First-principles data

C at the 52.2° Σ75 (3 -4 0)/(2 -11 10) asymmetric GB in bcc Mo, minimum-energy arrangement found, solute density 2.69 atoms nm⁻²; RPBE (remark: not checked against measurements); segregation energy per solute, mean, from its most favourable site in bulk Mo (negative if bound): -1.95 eV